Simulation summary

Ag2SnTeS2 [#36] by r²SCAN+rVV10 => B0 51 GPa